formula; space group; case; theory; remark; result
clean low-quartz SiO2(0001) terminated by siloxane bridges; -; band of the umbrella of CH3 bonded to Si (3 modes per cell) at the reacting site after the step SiMe3(NMe2) → SiMe3* + NMe2*, simulation cell of 1.4 nm²; PBEsol; "such values missed their lab check in r2SCAN+rVV10; the product may have lower forms"; intensity-weighted centroid of the harmonic frequencies 1208 1/cm
HfZrO4; Pc; Ti on Hf's site next to interstitial H, polar orthorhombic phase, Hf and Zr in alternate (001) planes, charge 0, C1 symmetry, local vibrational mode: the 3rd highest of 3, a bend or wag of H across its bond to O; HSE06 at r2SCAN's lattice; may lie within the host's longitudinal optical band; harmonic vibrational frequency 808 1/cm
monoclinic HfO2; -; Ba incorporated on the Hf sublattice complexed with S incorporated on the O sublattice, charge +4, at a 3-fold site of O, C1 symmetry, local vibrational mode: the 3rd highest of 3, mainly a stretch of O-S; PBEsol at r2SCAN's lattice; "its lab check passed, but had no case like this; may lie within the host's longitudinal optical band"; harmonic vibrational frequency 800 1/cm
β-SiC; -; B incorporated on the Si sublattice complexed with P incorporated on the Si sublattice, 3C polytype, charge 0, Cs symmetry, local vibrational mode: the highest of 4, mostly of atoms other than the defect's P and B, in a phonon gap; r2SCAN; its lab check passed, but had no case like this; harmonic vibrational frequency 721 1/cm